Computed values

Compound, Symmetry, Method, Result
VTiO3, P1, r2SCAN+U, Nv at 300 K 1.1e+21 cm^-3; ΔE to next VB (same spin) 0.03 eV; magnitude of the VBM offset between spin channels 0.15 eV
Ti2RbCl6, C2/m, r2SCAN+U+rVV10, Nv at 300 K 6.9e+20 cm^-3; ΔE to next VB (same spin) 0.42 eV; magnitude of the VBM offset between spin channels 2.82 eV
BaSrGdSbO6, P-1, r²SCAN, Nv at 300 K 1.2e+20 cm^-3; ΔE to next VB (same spin) 0.01 eV; magnitude of the VBM offset between spin channels 0.03 eV
Cr2Se3, R-3c, r²SCAN, Nv at 300 K 2.7e+18 cm^-3; ΔE to next VB (same spin) 0.42 eV; magnitude of the VBM offset between spin channels 0.30 eV
CdCuNaF6, P-31c, r²SCAN, Nv at 300 K 1.4e+21 cm^-3; ΔE to next VB (same spin) 0.00 eV; magnitude of the VBM offset between spin channels 0.22 eV
RbMgCrF6, Imma, r2SCAN+U, Nv at 300 K 6.5e+20 cm^-3; ΔE to next VB (same spin) 0.00 eV; magnitude of the VBM offset between spin channels 1.78 eV
Na3Pu2SbTe6, C2/m, r2SCAN+rVV10, Nv at 300 K 1.1e+21 cm^-3; ΔE to next VB (same spin) 0.00 eV; magnitude of the VBM offset between spin channels 0.01 eV
GeNb3P6O24, R3, r²SCAN, Nv at 300 K 3.9e+20 cm^-3
BaEu6H2Si3B6O26, P6mm, r²SCAN, Nv at 300 K 3.8e+20 cm^-3; ΔE to next VB (same spin) 0.00 eV; magnitude of the VBM offset between spin channels 0.26 eV
PuTb2Ca3N6, C2/m, r²SCAN, Nv at 300 K 2.7e+19 cm^-3; ΔE to next VB (same spin) 0.77 eV; magnitude of the VBM offset between spin channels 1.06 eV
K4Co(PO4)2, C2/m, r2SCAN+U, Nv at 300 K 3.7e+20 cm^-3; ΔE to next VB (same spin) 0.29 eV; magnitude of the VBM offset between spin channels 0.02 eV
Tl2Nb6VCl18, R-3, r2SCAN+U, Nv at 300 K 2.6e+19 cm^-3; ΔE to next VB (same spin) 0.36 eV; magnitude of the VBM offset between spin channels 0.00 eV
SrEuCN2I2, Cm, r²SCAN, Nv at 300 K 3e+21 cm^-3; ΔE to next VB (same spin) 0.00 eV; magnitude of the VBM offset between spin channels 2.97 eV
NiPt(NH3)4(C2O4)2·4H2O, I222, r2SCAN+U+rVV10, Nv at 300 K 5.3e+20 cm^-3; ΔE to next VB (same spin) 0.10 eV; magnitude of the VBM offset between spin channels 0.02 eV
FeSrTeO6, C2, r2SCAN+U, Nv at 300 K 3.5e+20 cm^-3; ΔE to next VB (same spin) 0.95 eV; magnitude of the VBM offset between spin channels 0.89 eV
Sr2CuF6, Pba2, r²SCAN, Nv at 300 K 8.6e+20 cm^-3; ΔE to next VB (same spin) 0.00 eV; magnitude of the VBM offset between spin channels 0.47 eV